When CuMn2As2O8 in P-1 is calculated with DFT-PBEsol, the shear modulus (Hill average) is 26.73 GPa, the Young's modulus (Hill average) is 71.50 GPa, the largest spin moment on one atom is 3.893 μB, the Poisson's ratio (Hill average) is 0.338, the longitudinal speed of sound in a polycrystal is 4.859 km/s and the transverse speed of sound in a polycrystal is 2.405 km/s. When Cs3LaSc2S6 in Cm, monoclinic is calculated with PET-MAD-S 1.6+D3(BJ) (machine-learned potential), the shear modulus (Hill average) is 26.73 GPa, the Young's modulus (Hill average) is 67.37 GPa, the highest zone-centre vibration of the computed cell is 299.2 cm⁻¹, the energy of mixing from CsScS2 and CsLaS2 in the R3m structure is 22.07 meV/atom, the Poisson's ratio (Hill average) is 0.260 and the longitudinal speed of sound in a polycrystal is 4.483 km/s. When copper scandium oxide (CuScO2) in C2/m, monoclinic is calculated with DFT (r2SCAN), the shear modulus (Hill average) is 48.03 GPa, the Young's modulus (Hill average) is 130.1 GPa, the highest zone-centre vibration of the computed cell is 700.8 cm⁻¹, the Poisson's ratio (Hill average) is 0.355, the longitudinal speed of sound in a polycrystal is 6.847 km/s and the transverse speed of sound in a polycrystal is 3.250 km/s. We ran PET-MAD-S 1.6 (machine-learned potential) on Na2Al2Po3Te in Fmm2, orthorhombic and found that its shear modulus (Hill average) is 8.73 GPa, its Young's modulus (Hill average) is 23.29 GPa, its highest zone-centre vibration of the computed cell is 331.5 cm⁻¹, its energy of mixing from NaAlPo2 and NaAlTe2 in the I4/mcm structure is 5.433 meV/atom, its Poisson's ratio (Hill average) is 0.334 and its longitudinal speed of sound in a polycrystal is 2.489 km/s. We ran PET-MAD-S 1.6 (machine-learned potential) on BaSr2Pd6Sn3 in C2/m, monoclinic and found that its shear modulus (Hill average) is 25.33 GPa, its Young's modulus (Hill average) is 66.23 GPa, its highest zone-centre vibration of the computed cell is 195.0 cm⁻¹, its energy of mixing from BaPd2Sn and SrPd2Sn in the R-3m structure is 5.392 meV/atom, its Poisson's ratio (Hill average) is 0.307 and its longitudinal speed of sound in a polycrystal is 3.521 km/s. We ran PET-OMAD-S (machine-learned potential) on Y4Lu2WO12 in P-1, triclinic and found that its shear modulus (Hill average) is 68.67 GPa, its Young's modulus (Hill average) is 176.7 GPa, its highest zone-centre vibration of the computed cell is 777.6 cm⁻¹, its energy of mixing from Y6WO12 and Lu6WO12 in the R-3 structure is 3.758 meV/atom, its Poisson's ratio (Hill average) is 0.286 and its longitudinal speed of sound in a polycrystal is 5.650 km/s. When HfPb2SiO8 in I-4m2 is calculated with PET-OMat-S (machine-learned potential), the shear modulus (Hill average) is 29.61 GPa, the Young's modulus (Hill average) is 82.78 GPa, the elastic constant C11 is 196.6 GPa, the elastic constant C12 is 78.20 GPa, the elastic constant C13 is 97.23 GPa and the elastic constant C33 is 312.2 GPa. When ScIrCoAl in F-43m is calculated with PET-OMat-S (machine-learned potential), the shear modulus (Hill average) is 82.99 GPa, the Young's modulus (Hill average) is 214.2 GPa, the elastic constant C11 is 269.9 GPa, the elastic constant C12 is 120.4 GPa, the elastic constant C44 is 88.99 GPa and the Poisson's ratio (Hill average) is 0.290. We ran MACE-MPA-0 (machine-learned potential) on Zr3TiSi4 in Pm, monoclinic and found that its shear modulus (Hill average) is 100.0 GPa, its Young's modulus (Hill average) is 245.4 GPa, its Poisson's ratio (Hill average) is 0.227, its longitudinal speed of sound in a polycrystal is 7.302 km/s, its transverse speed of sound in a polycrystal is 4.341 km/s and its elastic Debye temperature is 556.9 K. When Au3Zn in P4/mmm, tetragonal is calculated with PET-OMAD-S (machine-learned potential), the shear modulus (Hill average) is 19.88 GPa, the Young's modulus (Hill average) is 57.13 GPa, the elastic constant C11 is 164.7 GPa, the elastic constant C12 is 142.4 GPa, the elastic constant C13 is 145.7 GPa and the elastic constant C33 is 155.8 GPa. We ran DFT-PBEsol on Rb2CdHgSb2 in P-6m2, hexagonal and found that its shear modulus (Hill average) is 14.36 GPa, its Young's modulus (Hill average) is 35.75 GPa, its elastic constant C11 is 68.94 GPa, its elastic constant C12 is 29.23 GPa, its elastic constant C13 is 7.55 GPa and its elastic constant C33 is 23.20 GPa. When CuSi2P3 in Imm2, orthorhombic is calculated with SOGGA, the shear modulus (Hill average) is 54.19 GPa, the Young's modulus (Hill average) is 139.4 GPa, the Poisson's ratio (Hill average) is 0.287, the longitudinal speed of sound in a polycrystal is 7.344 km/s, the transverse speed of sound in a polycrystal is 4.016 km/s and the elastic Debye temperature is 513.4 K. When In2Ga4AlAsSb6 in Cm, monoclinic is calculated with DFT-PBEsol, the shear modulus (Hill average) is 28.00 GPa, the Young's modulus (Hill average) is 70.90 GPa, the highest zone-centre vibration of the computed cell is 309.9 cm⁻¹, the energy of mixing from Ga6AlAsSb6 and In6AlAsSb6 in the Imm2 structure is 5.505 meV/atom, the Poisson's ratio (Hill average) is 0.266 and the Vickers hardness (empirical estimate) is 4.228 GPa. When BaGa3Cd in I4mm is calculated with PET-OMAD-S (machine-learned potential), the shear modulus (Hill average) is 18.76 GPa, the Young's modulus (Hill average) is 49.43 GPa, the elastic constant C11 is 67.76 GPa, the elastic constant C12 is 20.58 GPa, the elastic constant C13 is 43.18 GPa and the elastic constant C33 is 66.04 GPa. We ran PET-OMat-S (machine-learned potential) on Ni2Cd3 in P-3m1, trigonal and found that its shear modulus (Hill average) is 23.64 GPa, its Young's modulus (Hill average) is 64.92 GPa, its elastic constant C11 is 115.9 GPa, its elastic constant C12 is 84.14 GPa, its elastic constant C13 is 51.64 GPa and its elastic constant C33 is 159.3 GPa. We ran PET-OMat-S (machine-learned potential) on Ta8Co2SiGe in P422 and found that its shear modulus (Hill average) is 84.75 GPa, its Young's modulus (Hill average) is 223.2 GPa, its highest zone-centre vibration of the computed cell is 413.4 cm⁻¹, its energy of mixing from Ta4CoSi and Ta4CoGe in the I422 structure is -1.877 meV/atom, its Poisson's ratio (Hill average) is 0.317 and its longitudinal speed of sound in a polycrystal is 4.698 km/s.